Calculated properties

With r2SCAN meta-GGA, we obtain for Cu12VAs3S16 (space group R3c) a number of 4p electrons per arsenic atom in filled states of 2.7, a number of 3p electrons per sulfur atom in filled states of 4.7 and an occupied S 3p band center relative to the valence band maximum of -4.22 eV. Calculations on Ba1 Mn1 S4 Y1 (space group P-1, No. 2) with r2SCAN meta-GGA yield a number of 5p electrons per barium atom in filled states of 6.0, an occupied Ba 5p band center relative to the valence band maximum of -12.63 eV, a number of 4d electrons per yttrium atom in filled states of 1.8, a number of 3d electrons per manganese atom in filled states of 5.4, an occupied Mn 3d band center relative to the valence band maximum of -2.81 eV and a number of 3p electrons per sulfur atom in filled states of 4.9. Calculations on Hf1 Ir1 Sn1 (space group P-62m, No. 189) with r2SCAN meta-GGA yield a number of 5p electrons per tin atom in filled states of 2.9 and an occupied Sn 5p band center relative to the Fermi level of -4.01 eV. With r²SCAN+rVV10, we obtain for C13H12F3NO2 (space group P2_1, No. 4) a number of 2p electrons per carbon atom in filled states of 2.6, an occupied C 2p band center relative to the valence band maximum of -4.67 eV, a number of 1s electrons per hydrogen atom in filled states of 0.7, an occupied H 1s band center relative to the valence band maximum of -5.02 eV, a number of 2p electrons per oxygen atom in filled states of 4.4 and an occupied O 2p band center relative to the valence band maximum of -3.71 eV. Calculations on TiTaCrRh (space group P4mm) with r2SCAN meta-GGA yield a number of 4d electrons per rhodium atom in filled states of 8.3 and an occupied Rh 4d band center relative to the Fermi level of -3.58 eV. With r²SCAN+rVV10, we obtain for Ba3 P1 Pd1 (space group P2_1/c, No. 14) a number of 5p electrons per barium atom in filled states of 6.0, an occupied Ba 5p band center relative to the Fermi level of -14.10 eV, a number of 4d electrons per palladium atom in filled states of 9.7, an occupied Pd 4d band center relative to the Fermi level of -2.72 eV, a number of 3p electrons per phosphorus atom in filled states of 4.9 and an occupied P 3p band center relative to the Fermi level of -1.93 eV. Calculations on Ga1 Ir2 O6 (space group P321, No. 150) with r2SCAN meta-GGA yield a number of 4s electrons per gallium atom in filled states of 0.5, an occupied Ga 4s band center relative to the Fermi level of -7.08 eV, a number of 4p electrons per gallium atom in filled states of 0.6, an occupied Ga 4p band center relative to the Fermi level of -5.83 eV, a number of 5d electrons per iridium atom in filled states of 6.6 and an occupied Ir 5d band center relative to the Fermi level of -3.75 eV. With r²SCAN+rVV10, we obtain for Sr3GaBi (space group C2/m) a number of 6p electrons per bismuth atom in filled states of 4.9 and an occupied Bi 6p band center relative to the Fermi level of -1.77 eV. With r2SCAN meta-GGA, we obtain for F6 Na1 Ti1 Tl1 (space group P312, No. 149) a number of 2p electrons per fluorine atom in filled states of 5.6 and an occupied F 2p band center relative to the valence band maximum of -2.80 eV. Calculations on As2 Co1 Hf1 (space group P4/nmm, No. 129) with r2SCAN meta-GGA yield a number of 5d electrons per hafnium atom in filled states of 3.1, an occupied Hf 5d band center relative to the Fermi level of -3.54 eV, a number of 3d electrons per cobalt atom in filled states of 7.9, an occupied Co 3d band center relative to the Fermi level of -2.08 eV, a number of 4s electrons per arsenic atom in filled states of 1.6 and an occupied As 4s band center relative to the Fermi level of -12.02 eV. Calculations on F2 I1 Rb1 (space group R-3m, No. 166) with r2SCAN meta-GGA yield a number of 4p electrons per rubidium atom in filled states of 6.0, an occupied Rb 4p band center relative to the valence band maximum of -9.19 eV, a number of 5p electrons per iodine atom in filled states of 4.4, an occupied I 5p band center relative to the valence band maximum of -1.27 eV, a number of 2p electrons per fluorine atom in filled states of 5.7 and an occupied F 2p band center relative to the valence band maximum of -3.74 eV. Calculations on As5 La7 Sb1 (space group Cmcm, No. 63) with r²SCAN+rVV10 yield a number of 5d electrons per lanthanum atom in filled states of 2.0, a number of 4f electrons per lanthanum atom in filled states of 0.1, an occupied La 4f band center relative to the Fermi level of -2.06 eV, a number of 5s electrons per antimony atom in filled states of 1.5, an occupied Sb 5s band center relative to the Fermi level of -9.28 eV and a number of 5p electrons per antimony atom in filled states of 3.8.